Calculated properties

[GFN1-xTB (tight binding)] Ti3CN2 (C2/c): modulus of rigidity (Hill average) = 117.9 GPa, VRH-averaged elastic modulus E = 305.0 GPa, ν_H = 0.294, longitudinal sound velocity v_l (polycrystalline) = 8.652 km s⁻¹, polycrystalline transverse sound velocity = 4.676 km s⁻¹, θ_D from the mean sound velocity = 735.5 K
[MACE-MPA-0 (machine-learned potential)] SnSiC2 (P3m1): modulus of rigidity (Hill average) = 83.46 GPa, VRH-averaged elastic modulus E = 213.6 GPa, c11 = 275.7 GPa, c12 = 102.5 GPa, c13 = 87.31 GPa, c33 = 352.7 GPa